Ge(100)-(2×1), with one H on each dimer atom, etch step (*Ge)2(*GeH)Ge(OH) + H2O(g) → (*Ge)(*GeH)Ge(OH)2 + *GeH (H2O breaking the Ge-Ge back bond), 1.28 nm² cell
functional: transition-state theory on HSE06-D3(BJ)//r2SCAN+rVV10
remark: r2SCAN+rVV10 missed its lab check on barriers
log10 of the forward rate per vacant site (s⁻¹) from the gas at a reactant partial pressure of 1 Torr and 25 °C: -20.0
log10 of the forward rate per vacant site (s⁻¹) from the gas at a reactant partial pressure of 1 Torr and 250 °C: -10.8
log10 of the forward rate per vacant site (s⁻¹) from the gas at a reactant partial pressure of 1 Torr and 600 °C: -5.7
log10 of the rate constant in s⁻¹ for reaction from the adsorbed state at 25 °C: -17.1
log10 of the rate constant in s⁻¹ for reaction from the adsorbed state at 250 °C: -5.1
log10 of the rate constant in s⁻¹ for reaction from the adsorbed state at 600 °C: 1.3

(0001)-oriented LaF3 surface, ligand transfer F* + Al(CH3)3 → CH3* + AlF(CH3)2, which hands CH3 to a top La atom (originally bonded to 9 F; already with 2 CH3 in place of as many F), 1.33 nm² slab cell
functional: transition-state theory on r2SCAN+rVV10
remark: this method missed its lab check on barriers; a higher saddle may lie on the way; the barrier may be largely the molecule's release from another site; the products lie above the transition state
base-10 logarithm of the forward rate per unoccupied site in s⁻¹, from the gas at 1 Torr, 350 °C: -3.3
log10 of the rate constant (s⁻¹) from the adsorbed state at 150 °C: -9.0
log10 of the rate constant (s⁻¹) from the adsorbed state at 250 °C: -5.0
log10 of the rate constant (s⁻¹) from the adsorbed state at 350 °C: -2.2

clean Ge(001) 2×1, reaction GeH4(g) → GeH3* + H* (dissociative adsorption; GeH3 goes to the B atom and H to the Ge atom) at the two atoms of one dimer (bare Ge and bare B), in-plane supercell area 2.56 nm²
functional: transition-state theory on RPBE//r2SCAN+rVV10
remark: r2SCAN+rVV10 missed its lab check on barriers; a barrierless path may exist; one fragment hasn't reached its own site; the saddle may be that of another motion
log10 of the rate in s⁻¹ per unoccupied site for gas-phase reactant at 1 Torr crossing the barrier at 300 °C: 1.1
log10 of the rate in s⁻¹ per unoccupied site for gas-phase reactant at 1 Torr crossing the barrier at 400 °C: 1.5
log10 of the rate in s⁻¹ per unoccupied site for gas-phase reactant at 1 Torr crossing the barrier at 500 °C: 1.9

α-cristobalite SiO2(101) with a single-silanol density of 4.9 nm⁻², reaction Zr-O-H* + GaMe3 → Zr-O-GaMe2* + CH4 (next cycle's ligand exchange; following O-H* + ZrCl4 → O-ZrCl3* + HCl and then O-ZrCl3* + H2O → O-ZrCl2(OH)* + HCl and then O-ZrCl2(OH)* + H2O → O-ZrCl(OH)2* + HCl and then O-ZrCl(OH)2* + H2O → O-Zr(OH)3* + HCl; the grafted Zr is bonded to one O and one OH of the surface), A_cell = 1.63 nm²
functional: transition-state theory on HSE06-D3(BJ)//r2SCAN+rVV10
remark: r2SCAN+rVV10 missed its lab check on barriers
log10 of the gas-surface reaction rate per available site (s⁻¹) at a reactant partial pressure of 1 Torr and 100 °C: 1.0
log10 of the gas-surface reaction rate per available site (s⁻¹) at a reactant partial pressure of 1 Torr and 200 °C: 0.7
log10 of the gas-surface reaction rate per available site (s⁻¹) at a reactant partial pressure of 1 Torr and 300 °C: 0.5
log10 of the gas-surface reaction rate per available site (s⁻¹) at a reactant partial pressure of 1 Torr and 400 °C: 0.4
log10 of the rate constant (s⁻¹) for reaction from the adsorbed state at 100 °C: 3.6
log10 of the rate constant (s⁻¹) for reaction from the adsorbed state at 200 °C: 5.5